First-principles data

[r2SCAN+U] copper iron aluminum oxide (Cu₂FeAlO₅) (Cc, #9): density = 5.26 g cm⁻³, energy relative to the most stable decomposition products = 105 meV per atom
[r2SCAN meta-GGA] Sr3Zn2O5 (Cmcm): magnetic moment = 0.00 μB per atom
[HSE06 hybrid DFT] Fe2MoO6 (Cmc21): calculated band gap E_g = 3.66 eV
[r2SCAN+U] ThVO3 (Pnma): volume per atom = 12.7 Å^3/atom
[r2SCAN meta-GGA] platinum gallium oxide (PtGaO₂) (R3̄m, #166): volume per atom = 11.2 Å^3/atom
[r2SCAN meta-GGA] intermetallic ScNb₃Fe₈ (R3m, #160): K_0 = 156 GPa
[r2SCAN meta-GGA] titanium manganese oxide (Ti₃Mn₃O) (Fd3̄m, #227): modulus of elasticity in shear = 107 GPa, Young's modulus = 252 GPa
[r2SCAN meta-GGA] scandium nickel ruthenium silicide (Sc₆Ni₈Ru₈Si₇) (Fm3̄m, #225), (1 0 0) slab, non-spin-polarized: surface formation energy = 2.22 J m-2
[r2SCAN meta-GGA] Mn2Pd2Al (I4/mmm): K_0 = 129 GPa
[r2SCAN+rVV10] platinum copper tin germanide (Pt₃CuSnGe₃) (Pm, #6): volume per atom = 17.0 Å^3/atom
[GW (G₀W₀@HSE06)] K3BiCd2O6 (C2/m): calculated band gap E_g = 3.47 eV
[r2SCAN meta-GGA] hafnium tantalum nitride (HfTaN₃) (Cmcm, #63): density = 12.10 g cm⁻³, energy relative to the most stable decomposition products = 30 meV per atom, crystal binding energy relative to isolated atoms = 7.26 eV/atom, DOS at the Fermi level = 0.03 per eV per atom